Calculated properties

crystal; case; method; integrated spin density summed over all N sites [electrons]; integrated spin density summed over all O sites [electrons]; integrated spin density summed over all Si sites [electrons]
beta-silicon nitride; vacancy–O defect pair (V_Si–O_i), -3 charge state, S = 1/2, symmetry close to Cs; PBEsol on HSE06 geometries; 0.44; 0.51; 0.06